First-principles data

AM05 gives Ti$_{2}$CrN$_{3}$ (P-3m1, #164) (fixed Ti$_{2}$MoN$_{3}$ cell) a density of electronic states g(E) within roughly 0.2 eV on either side of the Fermi level of 0.551 states/eV per atom, a degree of spin polarisation around E$_{F}$ of 22.74 % and a largest single-site spin moment (m$_{max}$) of 2.291 μ_B. revPBE gives NiCoB$_{2}$ (P2$_{1}$/m, #11) (uniaxial strain ∥ [100]: -1.5%) a density of electronic states g(E) within roughly 0.2 eV on either side of the Fermi level of 0.476 states/eV per atom.